Calculated properties

formula; space group; system; method; remark; κL at 200 K [W/(m·K)]; κL at 400 K [W/(m·K)]; κL at 600 K [W/(m·K)]
diamond cubic Si; Fd-3m; interstitial Ag, charge +1, no free-carrier scattering, 1e20 defects/cm³; r2SCAN + T-matrix and Boltzmann transport; this method missed its lab check on dopants that give free carriers; 86.2; 52.3; 38.4